Computed values

[r²SCAN+rVV10] O adatom on Ru(0001): shortest interatomic distance to Ru at the top of the lowest hopping barrier = 1.92 Å, perpendicular height at the transition state for the most favourable hop, referenced to the clean surface's highest atom = 1.40 Å, Bader charge at the transition state of the lowest-barrier hop = -0.87 e, adatom spin moment magnitude (Hirshfeld) at the lowest-barrier hopping saddle point = 0.00 Bohr magnetons